Formula	Symmetry	Case	Functional	Remark	Result
LaPo	Fm-3m	-	DFT-PBEsol	-	K0 55 GPa
cubic DyPd2Sn intermetallic	Fm-3m, No. 225	(110) face, 9.5 Å slab	DFT-PBEsol	-	electron work function 3.21 eV
tetragonal magnesium tantalum germanide MgTaGe	P4/nmm, No. 129	-	DFT-PBEsol	without LO-TO splitting	highest Γ-point phonon frequency 283 1/cm
NH4At	P-43m	O substituting for N, 1 in 8	r2SCAN+rVV10	doubtful	total spin moment ms of the cell 0.481 Bohr magnetons; largest on-site spin moment 0.032 Bohr magnetons